- HfSeS$_{2}$ in Pm: HSE06+D3 calculated energy gap 1.5 eV
- Cd$_{2}$TcO$_{4}$ in Pbam: r2SCAN calculated energy gap 1.0 eV
- MgSnO3 in R32: r²SCANh calculated energy gap 4.0 eV; vs experiment: MgSnO3 (phase not stated): optical gap = 3.38 eV (film, direct allowed, spray-deposited from 1:1 Mg:Sn solution, annealed at 500 C, Tauc plot)
- LiCd(OH)$_{3}$ in R3c: r²SCAN+D4 calculated energy gap 2.9 eV
- Li2SiTeO6 in P-31c: HSE06 calculated energy gap 5.8 eV
- CaTaO$_{2}$N in P2$_{1}$2$_{1}$2$_{1}$: HSE06+D3 calculated energy gap 2.8 eV; vs experiment: CaTaO2N (perovskite, Pnma): optical gap = 2.4 eV (powder, 298 K, diffuse reflectance onset)
- TlAsO$_{4}$ in I4$_{1}$/a: r²SCANh calculated energy gap 1.6 eV
- CsLa$_{2}$CuSe$_{6}$ in C2/c: HSE06 calculated energy gap 1.4 eV
- HgMoO$_{4}$ in I$\bar{4}$: HSE06 calculated energy gap 3.1 eV
- BN in F-43m: r²SCANh calculated energy gap 5.8 eV; vs experiment: band gap = 6.5 eV (cubic, 300 K)
- K2ZrSe3 in Cmc21: PBE calculated energy gap 1.5 eV
- Ag$_{2}$HgS$_{2}$ in P2$_{1}$/c: HSE06 calculated energy gap 1.6 eV
- GeIrO$_{4}$ in P$\bar{4}$2$_{1}$m: r²SCANh calculated energy gap 1.3 eV
- dolomite-type MgCd(CO$_{3}$)$_{2}$: HSE06 calculated energy gap 5.7 eV
- MnScO$_{3}$ in P6$_{3}$cm: r²SCAN+U calculated energy gap 1.4 eV
- MgS2O7 in P212121, start: r²SCAN: GW (G0W0@r²SCAN) calculated energy gap 9.8 eV
- ZnFeInO$_{4}$ in Imma: r²SCAN+U+rVV10 calculated energy gap 2.0 eV
- RbCaI$_{3}$ in Pnma: HSE06 calculated energy gap 4.5 eV
- MgCrNb$_{2}$O$_{6}$ in R3: r2SCAN calculated energy gap 0.0 eV
- LiPO3 in Aem2: DD-r²SCANH calculated energy gap 10.3 eV
- LiBC$_{2}$O$_{6}$ in C222$_{1}$: HSE06 calculated energy gap 7.9 eV
- Li2RbBO3 in R32: r2SCAN calculated energy gap 2.8 eV
- Ba4NI2Cl3 in C2: r2SCAN calculated energy gap 2.3 eV
- SrZrN$_{2}$ in R$\bar{3}$m: GW (G0W0@r²SCAN) calculated energy gap 1.2 eV